DFT results

| formula | symmetry | theory | result |
|---|---|---|---|
| orthorhombic LiAg2CuBr4 | Pmn21, no. 31 | r²SCAN+rVV10 | electron effective mass along [001] 0.27 m0; electron effective mass along b 0.30 m0; conduction-band effective mass along a 0.31 m0 |
| monoclinic C8H16Au2N8Zn | C2/m, no. 12 | r²SCAN+rVV10 | electron effective mass along [001] 0.17 m0; electron effective mass along b 2.5 m0; electron effective mass perpendicular to the bc plane 8.3 m0 |
| Na4Zr2TiO4(CO3)4 | C2/c | r²SCAN | electron effective mass along b 1.4 m0; conduction-band effective mass along a 6.5 m0 |
| pseudowollastonite-type BaGeO3 | C2/c, no. 15 | r²SCAN | conduction-band effective mass at 7° from the normal to the (001) plane 0.49 m0; effective mass of electrons in the plane perpendicular to that direction 0.46 m0 |
| Ba2FeO4 | Pnma | r²SCAN+U | electron effective mass along [001] 7.5 m0; electron effective mass along b 11 m0; conduction-band effective mass along a 21 m0 |
| Pb2PoS | R-3m | r²SCAN+rVV10 | conduction-band effective mass parallel to the ab plane 0.15 m0; electron effective mass along [001] 0.12 m0 |
| monoclinic Rb2PbZn2S4 | C2/m, no. 12 | r²SCAN+rVV10 | electron effective mass along a direction 7° from [100] 0.22 m0; electron effective mass along b 1.4 m0; conduction-band effective mass at 7° from the normal to the (001) plane 1.8 m0 |
| trigonal ZnScInF6 | P312, no. 149 | r²SCAN | conduction-band effective mass parallel to the ab plane 0.74 m0; electron effective mass along [001] 0.69 m0 |
| triclinic C12H17N3O7 | P-1, no. 2 | r²SCAN+rVV10 | electron effective mass me* at 8° to [110] 2.4 m0; electron effective mass me* at 5° to [1−10] 5.5 m0 |
| triclinic HgFeHF6 | P1, no. 1 | r²SCAN+U | electron effective mass me* at 17° to [1−10] 0.76 m0; conduction-band effective mass at 17° from the normal to the (001) plane 0.92 m0; electron effective mass me* at 16° to [11−1] 1.0 m0 |
| triclinic Na2LuF6 | P1, no. 1 | r²SCAN | electron effective mass me* at 21° to [1−10] 8.6 m0 |
| K2LiTmCl6 | P21/c | r²SCAN+rVV10 | conduction-band effective mass at 16° from the normal to the (001) plane 4.4 m0; electron effective mass along b 4.5 m0; electron effective mass along a direction 16° from [100] 11 m0 |
| orthorhombic Ca7SnN6 | Ibam, no. 72 | r²SCAN | conduction-band effective mass along a 0.29 m0; electron effective mass along b 0.34 m0; electron effective mass along [001] 0.35 m0 |
| orthorhombic LiNbO3 | Amm2, no. 38 | r²SCAN | conduction-band effective mass along a 0.38 m0; electron effective mass along b 0.38 m0 |
| monoclinic Rb3ScCr2Se6 | C2/m, no. 12 | r²SCAN+rVV10 | electron effective mass along a direction 14° from [100] 1.2 m0; electron effective mass along b 1.7 m0; conduction-band effective mass at 14° from the normal to the (001) plane 3.7 m0 |
| monoclinic C4H8Cl3NO | Cc, no. 9 | r²SCAN+rVV10 | electron mass in a direction 7° away from the perpendicular to the b–c plane 4.0 m0; electron effective mass along b 5.6 m0; electron effective mass at 7° from the c axis 18 m0 |
| rhombohedral RbAsF6 | R-3m, no. 166 | r²SCAN | conduction-band effective mass parallel to the ab plane 0.86 m0; electron effective mass along [001] 1.0 m0 |
| triclinic C28H28N2O8 | P-1, no. 2 | r²SCAN+rVV10 | me* at 3° from b 6.4 m0; electron mass in a direction 9° away from the perpendicular to the b–c plane 44 m0 |
| rhombohedral K2Mn(CO3)2 | R-3m, no. 166 | r²SCAN+U | conduction-band effective mass parallel to the ab plane 0.94 m0; electron effective mass along [001] 1.7 m0 |
| monoclinic NaYbCl4 | P2/c, no. 13 | r²SCAN+rVV10 | conduction-band effective mass along a 26 m0 |
| monoclinic TcO3Cl | P21/c, no. 14 | r²SCAN+rVV10 | electron effective mass along a direction 9° from [100] 3.0 m0; electron effective mass along b 7.2 m0; conduction-band effective mass at 9° from the normal to the (001) plane 11 m0 |
| rhombohedral NaInSe2 | R-3m, no. 166 | r²SCAN | conduction-band effective mass parallel to the ab plane 0.32 m0; electron effective mass along [001] 0.52 m0 |
| monoclinic Ag2In2Te3Se | C2, no. 5 | r²SCAN+rVV10 | electron effective mass along a direction 2° from [100] 0.067 m0; conduction-band effective mass at 2° from the normal to the (001) plane 0.077 m0; electron effective mass along b 0.081 m0 |
| triclinic C12H14N2O5 | P-1, no. 2 | r²SCAN+rVV10 | electron effective mass me* at 2° to [110] 3.8 m0; electron effective mass me* at 6° to [1−10] 46 m0 |